Simulation summary

Crystal; Case; Functional; Remark; Orientationally averaged effective hole mass (harmonic average) [m_e]
In4Se3S; sheet, +2.4% biaxial strain in its plane; PBE; doubtful; 2.170